Calculated properties

Q: What does GGA-PBEsol give for Mn12W2CrFe (space group Imm2)?
A: The energy of mixing from Mn6WFe and Mn6WCr in the Amm2 structure is 2.656 meV/atom, the Poisson's ratio (Hill average) is 0.325, the longitudinal speed of sound in a polycrystal is 6.135 km/s, the transverse speed of sound in a polycrystal is 3.121 km/s and the elastic Debye temperature is 463.0 K.